W₃S₅Se, atomically thin sheet | DFT-PBE (remark: doubtful) | E_vac − E_CBM: 3.5 eV